DFT (r2SCAN) run on HgAg₂Br₂I₂ [P1], (010)-plane biaxial strain: +0.75% finished: longest distance from Ag to its first shell of neighbours = 2.841 Å, strain normal to the (010) plane = -0.999 %